{"compound": "Pb7Sn3", "space_group": "No. 12", "system": "+1% (001) biaxial strain", "method": "GGA-PBEsol", "longest distance from Pb to its first shell of neighbours [Å]": 3.523, "strain normal to the (001) plane [%]": -0.940}
{"compound": "Pb3CdSSe3", "space_group": "No. 44", "system": "+1% (001) biaxial strain", "method": "r²SCAN+rVV10", "longest distance from Pb to its first shell of neighbours [Å]": 3.064, "strain normal to the (001) plane [%]": -0.508}
{"compound": "ZnPbSn2P3Sb", "space_group": "No. 1", "system": "+1% (100) biaxial strain", "method": "r²SCAN", "longest distance from Pb to its first shell of neighbours [Å]": 2.984, "strain normal to the (100) plane [%]": -1.422}